First-principles data

DFT (PBEsol) gives Ba2SrSi6 (C2/m) a Debye temperature ΘD from the average sound velocity of 352.4 K.